Computed values

When Pb2OSe (I-42d) is calculated with PBEsol (remark: doubtful: the gap is so narrow that the bands may be crossed or inverted), the calculated bandgap energy is 0.1 eV.

We ran r2SCAN on zinc blende GaSb (F$\bar{4}$3m) (under biaxial strain of -2% in the (001) plane) and found that its volume is 28 Å³ per atom.

When Na2Li2Zn2SeS3 (Cm) is calculated with HSE06, the aggregate shear-wave velocity V$_S$ is 2.695 km/s and the Debye temperature from elastic constants is 333.8 K.

We ran PBEsol on ordered Hg$_{0.4}$Cd$_{0.6}$S$_{0.8}$Se$_{0.2}$ (R3m) and found that its ΔH$_f$ is -0.5 eV per atom.